DFT results

formula, space group, theory, magnetic moment [μB/atom]
LiNiF6, R-3, r2SCAN+U+rVV10, 0.12
CuHgSI, Pna2_1, r2SCAN+rVV10, 0.00
Ca5Sn2Te8, Immm, DFT (r2SCAN), 0.00
La2CuRhO6, P2_1/c, DFT (r2SCAN), 0.20